Compound, Symmetry, Method, Result
VW9, No. 139, DFT-r2SCAN, crystal density 18.10 g/cm^3; energy above the lowest-energy combination of other phases -5 meV/atom; cohesive energy (E_coh) 7.68 eV per atom; density of states at the Fermi energy 0.39 per eV per atom
Re4Os3Ir3Al10, P4mm, DFT-r2SCAN, total magnetic moment per atom 0.00 Bohr magnetons per atom